Calculated properties

formula	space group	case	method	remark	result
AlGe3C3N(010) surface	Pm, no. 6	-	r²SCAN	-	surface energy 2.49 J/m²
Sc4SbS2	C2/m, no. 12	-	r²SCAN	-	shear modulus 39 GPa; Young's modulus 98 GPa
ordered AgIn0.5Al0.5SeS	C2, no. 5	-	AMSET without the carriers' screening of phonons (r2SCAN's bands fitted to HSE06's, with spin-orbit coupling)	-	mobility of electrons at 900 K by AMSET 52 cm²/(V s); peak power factor with electrons at 900 K by AMSET 4.8 μW/(cm K²); Seebeck coefficient with 10¹⁹ electrons per cm³ at 900 K by AMSET -234 μV/K; peak figure of merit with electrons at 900 K for an assumed lattice 0.34; mobility of electrons at 900 K by AMSET along the second-best axis 53 cm²/(V s); rate at which polar phonons scatter electrons in the pure crystal at 900 K 144.5 per ps
Sc2PbS4(100) surface	Pnma, no. 62	-	r²SCAN	-	ionization potential 5.52 eV
zinc manganese oxide (ZnMn2O4)	I41/amd, no. 141	-	r²SCAN	-	computed Kane energy of the transition across the least direct gap 0.33 eV
Pt3Ag4	C2/m	-	r²SCAN	-	density 14.82 g/cm³; energy above competing phases 30 meV/atom; cohesive energy 4.12 eV/atom; states at Fermi level 0.41 per eV per atom
Bi2Pb2Se4S	P-3m1, no. 164	-	HSE06+D3	without spin-orbit coupling	computed band gap 0.71 eV
AgCuCdSiS4	I-4	-	r²SCAN	-	volume 20.6 Å³ per atom
Pb3CdZr5	P63/mcm, no. 193	-	r²SCAN	-	volume 22.7 Å³ per atom
Cu2RaO3	Cmmm, no. 65	-	r2SCAN+U	-	bulk modulus 93 GPa
AgSb3	R-3m	-	r2SCAN+rVV10	-	formation energy 0.11 eV per atom
Sn3Te4	Pm-3m, no. 221	-	HSE06	-	density 6.29 g/cm³; energy above competing phases 176 meV/atom
ordered Hf0.5Ti0.5C(10-14) surface	R-3m, no. 166	-	r²SCAN	-	surface energy 1.77 J/m²
Cu4MgSc3	P4/mmm, no. 123	-	r²SCAN	-	volume 16.6 Å³ per atom
GaCdCuS3	Cm, no. 8	-	HSE06	-	net magnetic moment 0.00 μB per atom
NaCaTiTaO6	P21	-	r²SCAN	-	bulk modulus 150 GPa
hexagonal chromium disilicide	-	-	PBEsol	-	net magnetic moment 0.00 μB per atom
lutetium scandium oxide (LuScO3)	P63cm, no. 185	-	r²SCAN	-	lattice thermal conductivity in its best direction at 300 K by the Boltzmann equation in r2SCAN 9.50 W/(m K); rise in the lattice thermal conductivity in r2SCAN at 300 K with one isotope of each element 0.47 %
ruthenia (RuO2)	I41/amd, no. 141	(102)-oriented surface	r²SCAN	-	surface energy 1.07 J/m²
AgOF	P-1, no. 2	-	r²SCAN	-	largest atomic moment 0.51 μB; magnetisation 0.00 T; lead of parallel spins over the best other order -12 meV per magnetic atom
Cu2CdGeTeSe3	Cm	-	r2SCAN+rVV10	-	volume 24.1 Å³ per atom
Li4CuNi3P4O16	Pm, no. 6	-	derived from displacements and Berry phases for the dielectric response (r2SCAN+U)	-	lowest polar vibration 141 cm⁻¹
HgAg2GeSe2S2	C2, no. 5	-	r²SCAN	-	formation energy -0.27 eV per atom
CdAg4Sr(11-20) surface	P-6m2, no. 187	-	PBEsol	-	work function 3.73 eV
InNi7As2(103) surface	I4/mmm, no. 139	non-spin-polarized	r2SCAN+rVV10	-	surface energy 1.65 J/m²
Pt2InGa	Pmmn	-	r²SCAN	-	mean ε2 of the transitions between bands from 800 to 2500 nm 20.4; mean absorption of a small sphere in water from 700 to 1350 nm 7.1 μm² per μm³; mean absorption of a small sphere in water from 400 to 700 nm 15.7 μm² per μm³
CaTe2O5	P21/c, no. 14	-	r²SCAN	-	lattice thermal conductivity along a at 300 K by the Boltzmann equation in r2SCAN 1.43 W/(m K); lattice thermal conductivity along b at 300 K by the Boltzmann equation in r2SCAN 1.14 W/(m K); lattice thermal conductivity along c at 300 K by the Boltzmann equation in r2SCAN 1.76 W/(m K); free path beyond which half of the heat is carried at 300 K by the Boltzmann equation in r2SCAN 21.1 nm; mean lattice thermal conductivity with one isotope of each element at 300 K by the Boltzmann equation in r2SCAN 1.35 W/(m K); share of the heat-carrying phonons' scattering that is by four-phonon collisions at 300 K by the Boltzmann equation in r2SCAN 13.5 %
Y2SrS4	Pnma, no. 62	-	r²SCAN	-	volume 24.6 Å³ per atom
NiPdSi2	P21/m	(11-1) surface, no spin	r²SCAN	-	work function 4.82 eV
dirubidium tungstate (Rb2WO4)	C2/m, no. 12	(100)-oriented surface	r2SCAN+rVV10	-	surface energy 0.32 J/m²
BiSnSm(041) surface	Cmcm, no. 63	-	r2SCAN+rVV10	-	work function 4.44 eV
MgPd2	Pnma	-	phonons alone in r2SCAN, at 300 K	-	mean free path of electrons at 300 K in r2SCAN 39.0 nm